r2SCAN+SOC gives tetragonal CaZrPt2Sn (I-4m2, no. 119) a density of states N(E) averaged over approximately E_F ± 0.2 eV of 0.556 states/eV per atom.
DFT-r2SCAN gives tetragonal Zr2C (P4_2/mnm, no. 136) a density of states N(E) averaged over approximately E_F ± 0.2 eV of 0.665 states/eV per atom, a Drude plasma energy ħω_p averaged over directions of 3.945 eV, an ω_p (basal plane) of 3.737 eV, a Drude ħω_p (c-axis component) of 4.330 eV, an orientation-averaged ρλ product of 13.32 10⁻¹⁶ Ω m² and a basal-plane resistivity scaling figure of merit (ρ_0λ) of 14.56 10⁻¹⁶ Ω m².
DFT-r2SCAN predicts that trigonal Ga2Al2N3P (P3m1, no. 156) (+0.8% uniaxial strain parallel to [1-100]) has a density of states N(E) averaged over approximately E_F ± 0.2 eV of 0.038 states/eV per atom, a strain energy of 0.598 meV atom⁻¹ and a uniaxial stress (+ tensile, − compressive) of 1.877 GPa.
DFT-r2SCAN predicts that tetragonal ScNbIn (I4mm, no. 107) has a density of states N(E) averaged over approximately E_F ± 0.2 eV of 0.734 states/eV per atom, a mean Fermi velocity ⟨v_F⟩ of 2.809 10⁵ m/s, a Drude plasma energy ħω_p averaged over directions of 3.118 eV, an ω_p (basal plane) of 3.757 eV, a Drude ħω_p (c-axis component) of 0.971 eV and an orientation-averaged ρλ product of 18.09 10⁻¹⁶ Ω m².
PBEsol+D3(BJ) predicts that cubic Ca3Zn (Pm-3m, no. 221) (same cell size and shape as Ca3Mg) has a density of states N(E) averaged over approximately E_F ± 0.2 eV of 1.241 states/eV per atom.
DFT-HSE06 predicts that tetragonal AuSn2In (P4/mmm, no. 123) has a density of states N(E) averaged over approximately E_F ± 0.2 eV of 0.342 states/eV per atom and a mean Fermi velocity ⟨v_F⟩ of 12.28 10⁵ m/s.
PBEsol+SOC gives CaCuSn (P4/nmm) a density of states N(E) averaged over approximately E_F ± 0.2 eV of 0.494 states/eV per atom.
SCAN gives tetragonal MgSc3Cu2 (P4/mmm, no. 123) a density of states N(E) averaged over approximately E_F ± 0.2 eV of 0.609 states/eV per atom.
DFT-HSE06 gives monoclinic Ca2Ga3Zn (Cm, no. 8) a density of states N(E) averaged over approximately E_F ± 0.2 eV of 0.272 states/eV per atom.
optB86b-vdW gives tetragonal V5RuGa2 (P-4m2, no. 115) a density of states N(E) averaged over approximately E_F ± 0.2 eV of 1.103 states/eV per atom.
DFT-PBEsol gives cubic ZrNiCuAl (F-43m, no. 216) a density of states N(E) averaged over approximately E_F ± 0.2 eV of 0.445 states/eV per atom, a mean Fermi velocity ⟨v_F⟩ of 3.763 10⁵ m/s, a Hill shear modulus of 51.71 GPa, a VRH-averaged elastic modulus E of 139.6 GPa, an elastic stiffness coefficient c11 of 206.6 GPa and an elastic stiffness coefficient c12 of 129.2 GPa.
SOGGA gives tetragonal Sc2RuPt (P4/mmm, no. 123) a density of states N(E) averaged over approximately E_F ± 0.2 eV of 0.251 states/eV per atom.